Calculated properties

Crystal; Space group; Case; Theory; Remark; Migration barrier for O by vacancies along the easiest path [eV]
Cs2UO4; I4/mmm; -; r2SCAN (on a learned potential's structures, which DFT didn't relax again where its forces were small, with any size correction from that potential's own relaxations); here with no correction for the supercell's size; 0.76
wolframite-type manganese(II) molybdate; -; -; r2SCAN+U (on a learned potential's structures, which DFT didn't relax again where its forces were small, with any size correction from that potential's own relaxations); -; 0.83
Ir3Ba2O8; C2/m; -; r2SCAN (on a learned potential's structures, which DFT didn't relax again where its forces were small, with any size correction from that potential's own relaxations); -; 1.90
Cu3CaO4; Pm-3n; ion: O, by: vacancy, directions: 1; r2SCAN+U (on a learned potential's structures, which DFT didn't relax again where its forces were small, with any size correction from that potential's own relaxations); -; 0.59